formula; space group; method; mean distance from the Be site to its 4 nearest neighbours [Å]
monoclinic BeCd₃S₂Te₂; Cm; DFT (r2SCAN); 2.324